First-principles data

Q: What does harmonic transition-state theory on rev-vdW-DF2 give for the reaction RhCp(CO)2* → RhCp(CO)* + CO* on Rh(100) (remark: this method missed its lab check on barriers; an adsorbate's ring lies on the surface, and has nearly left its metal)?
A: The log10 of the rate constant of the forward reaction in s⁻¹ at 200 °C is 11.5, the log10 of the rate constant of the forward reaction in s⁻¹ at 300 °C is 11.7 and the log10 of the rate constant of the forward reaction in s⁻¹ at 400 °C is 11.9.

Q: What does harmonic transition-state theory on rev-vdW-DF2 give for the reaction Ru(CH2CHCH2)2(cod)* → Ru(CH2CHCH2)(CH2CCH2)(cod)* + H* on Ru(0001) precovered with 10.1 H per nm² (1.59 nm² cell, cod: 1,5-cyclooctadiene) (remark: this method missed its lab check on clean surfaces' barriers; the search may have missed a lower arrangement of the layer; may be too fast, as any rise to the separated fragments isn't counted)?
A: The log10 of the rate constant of the forward reaction in s⁻¹ at 200 °C is 5.8, the log10 of the rate constant of the forward reaction in s⁻¹ at 300 °C is 7.0 and the log10 of the rate constant of the forward reaction in s⁻¹ at 400 °C is 7.9.